DFT results

orthorhombic Ca$_3$PtP$_2$ (Pnma)
functional: HSE06, harmonic
HSE06 zero-point energy: 32.2 meV atom⁻¹
lowest phonon frequency at cell-doubling wavevectors (HSE06, negative if imaginary): 36 cm-1
maximum phonon frequency (HSE06): 308 cm-1
HSE06 rms displacement of Pt along one axis at 0 K: 0.036 Å
average Pt force constant calculated with the HSE06 hybrid functional: 97 N/m
HSE06 rms displacement of Pt along one axis at 298 K: 0.098 Å